DFT results

germanium, titanium interstitial, at the measured lattice, charge +1, spin 3/2, about Td symmetry, nucleus: Ge with 4 Ge at 2.45 Å, 6.33 Å from the atom with the most spin, mean of 24 alike; PBEsol on HSE06 geometries (remark: the isotropic part lacks core polarization); ⁷³Ge isotropic HF parameter a -1.37 MHz; uniaxial part (A∥ − A_iso)/2 of the Ge-73 hyperfine tensor -0.06 MHz